[HSE06] CaTiP2O8 [C2/m, monoclinic]: E_form = -2.88 eV atom⁻¹